- PtS₂ (Fd3̄m), (0 0 1)-oriented surface, 10.0 Å film: HSE06 calculated smallest direct gap 1.106 eV
- GaSe₂ (P1̄), two-dimensional structure, 1 layer: HSE06+D3 calculated smallest direct gap 1.617 eV, hole mass (harmonic mean over directions) 1.661 m_e
- LiP (P21/c): HSE06 calculated smallest direct gap 1.793 eV
- In2Ga2AlSb5 (I-4m2), (100) surface, 6.7 Å film: r2SCAN calculated smallest direct gap 0.454 eV
- Pb₄AsI₅ (C2/m), (1 0 0)-oriented surface, 9.6 Å film: LDA calculated smallest direct gap 0.698 eV
- YInV2O8 (I-4m2), (100) surface, 3.5 Å film: HSE06 calculated smallest direct gap 3.824 eV
- CdSnSb₂, (110)-cut slab, about 14 Å thick, with Bi for the outermost Sb: vdW-DF3-opt2 (remark: doubtful: the gap is so narrow that the bands may be crossed or inverted) calculated smallest direct gap 0.358 eV
- Mg2Zn3S4Se (I-4m2): HSE12 calculated smallest direct gap 3.837 eV
- RbLuO₂ (P6₃/mmc): HSE06 calculated smallest direct gap 5.115 eV
- AlBNP (P3m1), (11-20) surface, 4.7 Å film: PBEsol calculated smallest direct gap 1.518 eV
- Pb₅Se₂Te₃ (I4/mmm), (1 0 0)-oriented surface, 8.9 Å film: HSE12 calculated smallest direct gap 1.530 eV
- Pb₃SnSe₂Te₂ (Cm), (0 1 0)-oriented surface, 11.0 Å film: r2SCAN calculated smallest direct gap 0.762 eV
- Rb2K2BeAs2, (11-20) film, about 8 Å thick (on the ordered crystal's own axes): r2SCAN calculated smallest direct gap 0.583 eV
- Al₂SbBi, (110)-cut slab, about 9 Å thick: PBEsol calculated smallest direct gap 1.016 eV
- Rb₃RhH₆ (Fm3̄m): HSE06 calculated smallest direct gap 4.532 eV
- BeCdZnTe₃ (P3m1), (112̄0)-oriented surface, 4.3 Å film: HSE12 calculated smallest direct gap 3.519 eV
- CsAlH₂ (Cmcm), (1 0 0)-oriented surface, 5.9 Å film: N12-SX calculated smallest direct gap 0.853 eV
- CaGe₂As₂ (R3̄m), two-dimensional structure, 2 layers: HSEsol calculated smallest direct gap 0.495 eV
- Cu2HgGeS2Te2 (Fmm2), (110) surface, 14.5 Å film: SG4 (remark: doubtful: the cells may differ in a second way, such as a distortion that only some of them made, so their differences needn't come from the stated change) calculated smallest direct gap 0.160 eV
- Ba₄SbTe₂Br (I4/mmm): HISS calculated smallest direct gap 1.382 eV, hole mass (harmonic mean over directions) 0.423 m_e
- KAsF₆ (C2/m), (0 0 1)-oriented surface, 12.6 Å film: HSE06 calculated smallest direct gap 8.325 eV
- KMg₂Cd₂As₃ (R3̄m): r2SCAN calculated smallest direct gap 0.613 eV
- Pb₄SnS₂Se₃ (R3̄m), (112̄0)-oriented surface, 6.4 Å film: PBEsol calculated smallest direct gap 0.218 eV
- Sr₂Ca₂SbBiO (I4mm), (1 0 0)-oriented surface, 4.8 Å film: HISS+SOC calculated smallest direct gap 0.772 eV